Simulation summary

Ga on Si's site near the interface of SiO2 on the polar faces of Al0.25Ga0.75N, 1.2 Å into the amorphous SiO2 from interface 2, the N face, (000-1), of Al0.25Ga0.75N against SiO2, at a site bonded to 1 N + 3 O / HSE06 hybrid DFT (remark: one site in one model; includes a wider rearrangement of the stack; involves a charge at which the stack's own anions bond to each other; this method missed its lab check; includes rebonding) / ΔQ (+1/-1) 13.3 amu^½ Å
baddeleyite (ZrO2), Os dopant on a Zr site, Q = 0, S = 1, ~C1 / PBEsol on HSE06 geometries / total oxygen spin population 0.54 electrons / total osmium spin population 1.39 electrons / total zirconium spin population 0.07 electrons
4H-SiC, C interstitial complexed with a vanadium dopant on a Si site, 4H polytype, charge 0, spin 1/2, on the quasi-cubic site of Si, about Cs symmetry, nucleus: Si with 4 C at 1.84 to 1.90 Å, 3.13 Å from the atom with the most spin, mean of 2 alike / PBEsol on HSE06 geometries (remark: the isotropic part lacks core polarization) / ²⁹Si isotropic hyperfine coupling constant -17.1 MHz / axial component b of the ²⁹Si hyperfine tensor (A∥ = a + 2b) -0.75 MHz
aqueous-phase oxidation of SiH(OH)2-GeH3 (a cluster representing SiGe) at the Si-Ge bond by the ClO⁻ ion, 3 additional explicit water molecules, 1 M etchant, stepwise oxidation / ωB97M-V/SMD//B3LYP-D4 (remark: this method missed its lab check) / E_el(reactant complex) − E_el(separated reactants) -58.3 kJ mol⁻¹ / electronic energy of the Si–O bond-forming first transition state with respect to the separated reactants -38.7 kJ mol⁻¹ / electronic energy of the intermediate (IM, adduct) relative to the separated-reactant asymptote -48.0 kJ mol⁻¹ / electronic energy of the second transition state relative to the separated reactants (Ge-O forms, Si-Ge breaks and O-Cl breaks) -34.7 kJ/mol / electronic energy ΔE of the product complex referenced to the free reactants -528.5 kJ mol⁻¹
6-atom In nanocluster on the (101) face of α-cristobalite SiO2 carrying 2.4 Me3SiO groups/nm² and 2.4 OH groups/nm², lowest-energy structure found, unreacted with the surface / r2SCAN+rVV10 (remark: this method missed its lab check; may include a change of the surface itself) / E_bind per atom, free-atom reference (positive = stable) 1.70 eV / energy cost of dividing into two surface-bound clusters with 3 and 3 atoms 2.62 eV
H2O2* → 2 OH* step on the Ir(111) surface at an EtCp precoverage of 1.9 per nm², surface cell area 1.61 nm² / RPBE//rev-vdW-DF2 (remark: any barrier to entering the layer is left out) / energy of the activated complex relative to the reactant in the gas phase 0.23 eV
a-GaZnO (Ga:Zn = 1:2), Zn atom (bonded to 3 O and 1 H; to 4 O without the defect; 1.62 Å from the defect) at interstitial H (charge -1; as H on metal; nearest metals Zn at 1.6 Å, Zn at 1.6 Å, Ga at 3.0 Å, Zn at 3.5 Å and Zn at 3.6 Å) / HSE06 on r2SCAN geometries (remark: such values missed their lab check; a learned potential made the glass; usually not the lowest form at this charge; includes a lasting rearrangement of the glass) / nuclear quadrupole coupling constant C_Q of ⁶⁷Zn 34.3 MHz
amorphous In-Ga oxide (In:Ga = 1:2), O atom (bonded to 2 In and 1 Ga; 2.54 Å from the defect) at an O vacancy (charge +2; the missing O was bonded to 1 In and 2 Ga; nearest metals In at 2.4 Å, Ga at 2.5 Å, Ga at 2.6 Å, Ga at 2.8 Å and Ga at 3.2 Å) / LAK on r2SCAN geometries (remark: such values missed their lab check; a learned potential made the glass; includes a lasting rearrangement of the glass) / nuclear quadrupole coupling constant C_Q of ¹⁷O 3.87 MHz
Al3Sc [Pm-3m], free-standing 3.07 nm thick (111) film, 13 atomic layers, with 3.5 O atoms/nm² adsorbed in an ordered layer on the top face / r2SCAN meta-GGA / vertical distance of oxygen above the slab's uppermost atom 0.76 Å / shortest O–Al adsorbate–substrate distance 1.82 Å / shortest O–Sc adsorbate–substrate distance 2.04 Å
interstitial O defect near the a-Al2O3/β-Ga2O3 interface with (-201) orientation, a-Al2O3 side, 3.1 Å from interface 1, nearest neighbors 2 Al and 1 O (q = +2), 3 Al (q = -2) / HSE06 hybrid DFT (remark: one site in one model) / net spin magnetic moment in charge state -2 0.00 μ_B / d_min of the O atom (bond to Al, q = -2) 1.842 Å / Q(O) from IAO analysis, charge state -2 -0.90 e
wurtzite ZnO(10-10) bearing 11.9 F per nm² after fluorination, C atom (in C5H7O2; bonded to O and 2 C; one of 2 alike) of reacted acetylacetone (enol) (split into C5H7O2 (on Zn) and H (on O)), surface concentration Γ = 0.75 nm⁻² / r2SCAN ΔSCF on r2SCAN+rVV10 geometries (remark: not checked against measurements; the surface is metastable, as it has a lower form; other products may be lower) / carbon 1s core-level binding-energy shift relative to C bonded to O and 2 C in gaseous Hacac, C-O 1.25 Å, C-C 1.43 to 1.50 Å 0.23 eV / initial-state part of the C 1s shift (relative to C bonded to O and 2 C in gaseous Hacac, C-O 1.25 Å, C-C 1.43 to 1.50 Å) 1.69 eV / final-state (screening) part of the C 1s shift (relative to C bonded to O and 2 C in gaseous Hacac, C-O 1.25 Å, C-C 1.43 to 1.50 Å) -1.46 eV
amorphous In-Ga-Zn oxide (In:Ga:Zn = 3:2:1), Ga atom (bonded to 4 O at 1.83 to 1.90 Å), defect-free, quenched sample 3 / LAK on r2SCAN geometries (remark: such values missed their lab check; a learned potential made the glass) / ⁷¹Ga C_Q -17.5 MHz
HfSiO4 [I41/amd], La on Hf's site next to P on Si's site, charge -1, spin 1/2, about C1 symmetry, nucleus: P with 4 O at 1.58 to 1.68 Å, part of the defect and with the most spin / HSE06 hybrid DFT (remark: this charge is never the stable one; the isotropic part lacks core polarization) / smallest-magnitude principal value of the ³¹P hyperfine tensor 2634 MHz / median-magnitude eigenvalue of A(³¹P) 2669 MHz / largest-magnitude principal value of the ³¹P hyperfine tensor 3061 MHz
tetragonal TiTaN2 [I4_1/amd, #141], In diffusing interstitially, alloy with ordered site occupancies / r2SCAN meta-GGA / q_Bader(In) at the transition state 0.86 e / In magnetic moment at the saddle point 0 μ_B / transition-state relaxation volume 31.5 Å3 / shortest In-N interatomic distance at the saddle point 2.04 Å / shortest In-Ti interatomic distance at the saddle point 2.32 Å
decomposition of surface-bound HCOOH to surface-bound HCOO and H on Mo(321) with 2.7 coadsorbed CH2CHCH2 per nm², surface cell area 1.11 nm² / rev-vdW-DF2 (remark: this method missed its lab check on clean surfaces' barriers) / barrier height from the adsorbed reactant to the transition state 0.25 eV / reverse reaction barrier with respect to separately adsorbed products 1.56 eV / ΔE_TS relative to the clean surface (gas-phase reference for both) -0.22 eV
initially bare Al(110), then modified (added Br: 1.1 per nm²), recoil ejection of Br from the surface, kick along the outward normal to the Br atom, which has 1 Br-Al bond to the surface and is outermost, 0.90 nm² cell at 0 K, one trajectory after a recoil of 3.392 eV, the departing fragment being the kicked atoms with any ligands that hung on them, less any that have broken away / r2SCAN molecular dynamics / maximum decelerating force on the outgoing fragment 1.97 eV/Å / upward displacement of the departing fragment at the peak retarding force 1.76 Å
reaction Ni(dmap)2(g) + 2 SiH(CH3)3(g) → Ni(s) + 2 Si(CH3)3(OCH(CH2N(CH3)2)(CH3))(g) + H2(g), dmap: 1-dimethylamino-2-propoxide / ωB97M-V with measured sublimation enthalpies (remark: this method missed its lab check) / ΔH_298K for the reaction -2.73 eV
amorphous In-Ga-Zn-O (In:Ga:Zn = 1:4:1), O atom (neighbours Ga at 1.86 Å (which has 4 O), Ga at 1.96 Å (3 O), In at 2.14 Å (6 O); 2.28 Å from the defect) at an O vacancy (charge 0; the missing O was bonded to 3 Ga; nearest metals Ga at 1.2 Å, Ga at 1.7 Å, Ga at 3.0 Å, Zn at 3.1 Å and Ga at 3.5 Å) / HSE06 on r2SCAN geometries (remark: such values missed their lab check; a learned potential made the glass) / nuclear quadrupole coupling constant C_Q of ¹⁷O 5.71 MHz / quadrupolar asymmetry 0.62
diffusion of the O self-interstitial along the (01-12) twin boundary in corundum Al2O3, charge state -2 / r2SCAN meta-GGA (remark: this method missed its lab check; no finite-size charge correction) / migration activation energy E_a,m parallel to [2-1-10] 1.08 eV / migration activation energy E_a,m parallel to [01-1-1] 0.48 eV / lowest-direction migration energy relative to bulk -0.05 eV
ZrO2 (Pca2₁) doped with Ce at 6.25% of the cation sublattice, (001) thin film, in-plane biaxial strain +2%, one Zr30Ce2O64 quasirandom supercell, homogeneous ferroelectric switching along the Pbcm path in which O²⁻ penetrates the cation planes / DFT-LDA (remark: the same calculation in r2SCAN+rVV10 missed its lab check; real films switch at far lower fields) / E_c,int from the path's maximum slope, forward direction 13.1 MV/cm / homogeneous-switching coercive field from the path's steepest slope, backward 13.1 MV/cm
the gas-phase ligand exchange Ti(CH3)2Cp2 + AlH3 → TiH(CH3)2Cp + AlH2Cp / transition-state theory with Eckart tunneling on PBE0-D3(BJ)//ωB97X-D3(BJ) (remark: not checked against measurements) / log10(k_∞/cm³ molecule⁻¹ s⁻¹) at 100 °C -19.0 / log10(k_∞/cm³ molecule⁻¹ s⁻¹) at 200 °C -18.0 / log10(k_∞/cm³ molecule⁻¹ s⁻¹) at 300 °C -17.2 / log10(k_∞/cm³ molecule⁻¹ s⁻¹) at 400 °C -16.7
polar Pca2₁ HfO2 containing Eu on 6.25% of cation sites together with compensating O-site vacancies on 1.56% of O sites, unstressed, one Hf30Eu2O63 SQS, uniform polarization inversion, SA-type oxygen displacement across the cation planes, Pbcm structure on the path / DFT (PBEsol) (remark: the same calculation in r2SCAN+rVV10 missed its lab check; real films switch at far lower fields) / E_c,int from the path's maximum slope, forward direction 18.2 MV/cm / homogeneous-switching coercive field from the path's steepest slope, backward 18.3 MV/cm
bare Cu(100), one impact of a neutral 25 eV Ar atom, incident along the normal, on a line that passes 0.95 Å from Cu at the top and 1.75 Å from Cu at the top, slab at 0 K / PBEsol molecular dynamics (remark: not checked against measurements; one trajectory, not a mean) / E_kin(reflected Ar) 2.89 eV / kinetic energy of reflected argon normalised to its impact energy (E/E_0) 11.5 %
amorphous In-Ga-Zn-O (In:Ga:Zn = 3:1:1), metal with a share of the trapped electrons at interstitial H (charge -1; with two electrons trapped on metals) / LAK ΔSCF on r2SCAN geometries (remark: not checked against measurements; a learned potential made the glass; without the cell's charged background, about 0.2 eV higher per unit of positive charge; most sites may ionize in a larger cell; most sites include a lasting rearrangement of the glass; most sites are probably less stable than at charge +1) / Ga 2p BE shift vs. the defect-free film's Ga mean (average of 9 Ga sites) -0.67 eV / min. ΔBE(Ga 2p) (9 Ga sites, vs. mean Ga BE of the defect-free film) -0.94 eV / highest Ga 2p core-level shift among 9 Ga sites, relative to the mean Ga 2p binding energy of the defect-free film -0.28 eV
CH3C(CH3)NH adsorbed on Hf/N-terminated HfN(100) / detailed balance with unit sticking on RPBE//rev-vdW-DF2 (remark: the same calculation in rev-vdW-DF2 missed its lab check on binding energies) / lg(k_des/s⁻¹) at T = 200 °C 9.0 / lg(k_des/s⁻¹) at T = 300 °C 10.5 / lg(k_des/s⁻¹) at T = 400 °C 11.6
a-InGaO (In:Ga = 1:1), Ga atom (bonded to 5 O at 1.86 to 2.05 Å), defect-free, melt-quenched sample 5 / r2SCAN with semicore states (remark: such values missed their lab check; a learned potential made the glass) / ⁷¹Ga C_Q -15.2 MHz
CaTiO3-based perovskite alloy with 6 Ba on the Ca sublattice and 6 Hf on the Ti sublattice per 8 formula units, one special quasirandom structure, stress-free, space group P1 / r2SCAN+rVV10 (remark: not checked against measurements) / calculated E_g 3.42 eV
oxygen vacancy near the a-ZrO2/a-Al2O3 interface, at a depth of 0.1 Å in amorphous Al2O3 from interface 1, with 2 Al and 1 Zr nearest neighbors / HSE06 hybrid DFT (remark: one site in one model; one charge is only metastable; the glass itself may hold the carrier; this method missed its lab check) / vertical defect level above the valence band edge of amorphous ZrO2, charge state -2 to -1 4.38 eV / lattice relaxation energy following the vertical -2 → -1 transition 0.82 eV / ΔQ (-1/-2) 2.7 amu^½ Å
C-on-O substitutional defect near the amorphous HfO2/amorphous InGaZn4O7 heterointerface, a-HfO2 side of interface 1, d = 0.2 Å / r2SCAN meta-GGA (remark: one site in one model; shallow levels aren't counted; includes a wider rearrangement of the stack; its depth differs with its charge) / most stable charge state over the full E_F range of the a-InGaZn4O7 bandgap 6 e
aqueous Si-Si bond oxidation by H2O2 with added NH3 in the SiH2(OH)-SiH3 cluster used to model silicon, +3 explicit H2O, [preassociated etchant] = 1 M, stepwise oxidation / LC-ωPBE-D3(BJ)/SMD//B3LYP-D4 (remark: this method missed its lab check) / ΔG(separated reactants → reactant complex) at 25 °C 17.6 kJ mol⁻¹ / relative Gibbs energy of TS1 (Si-O bond forming and H transfer, 25 °C, separated reactants taken as zero) 38.6 kJ mol⁻¹ / ΔG(separated reactants → intermediate adduct) at 25 °C 36.2 kJ mol⁻¹ / G_rel of TS2 (Si–O formation + Si–Si scission + O–O scission + H transfer, 25 °C, zero at isolated reactants) 71.2 kJ mol⁻¹ / relative free energy of the product complex (PC) at 25 °C, with the sum of the isolated reactants set to zero -508.4 kJ mol⁻¹
aqueous-phase scission of the Si-C linkage by HF in the Si(OH)3-CH3 cluster representing a low-κ SiCOH dielectric, extra explicit waters: 4, etchant: 1 M, mechanism: associative / r2SCAN-D4/SMD//B3LYP-D4 (remark: this method missed its lab check) / ΔG(separated reactants → reactant complex) at 25 °C 11.0 kJ mol⁻¹ / first transition-state Gibbs energy referenced to infinitely separated reactants (silicon–fluorine bond formation and 2 hydrogen transfers, 25 °C) 59.3 kJ mol⁻¹ / ΔG(separated reactants → intermediate adduct) at 25 °C 28.3 kJ mol⁻¹ / G(TS2) − ΣG(isolated reactants) for Si–C breaking with 4 H transfers at 25 °C 150.8 kJ mol⁻¹ / relative free energy of the product complex (PC) at 25 °C, with the sum of the isolated reactants set to zero -95.3 kJ mol⁻¹
CoCl2* ⟶ CoCl* + Cl* on a 9.0 nm⁻² Cl-precovered, Si-terminated CoSi2(111) surface, surface cell area 1.12 nm² / optB88-vdW//rev-vdW-DF2 (remark: the same calculation in rev-vdW-DF2 missed its lab check on clean surfaces' barriers; the saddle has no imaginary mode on a rigid slab; the surface itself rearranges; the layer rearranges into a higher form than its reference, and a lower one may exist; may include a further rebuilding of the surface; the saddle is mainly another motion than the bond's breaking) / ΔE_TS relative to the clean surface (gas-phase reference for both) 2.87 eV